PdCuGa2 in P4/mmm
functional: SevenNet-l3i5 (machine-learned potential)
lowest zone-centre optic mode frequency (negative when imaginary): 48.97 cm⁻¹

C20H20AsF6O4S12 in P-1
functional: rVV10
lowest zone-centre optic mode frequency (negative when imaginary): 32.92 cm⁻¹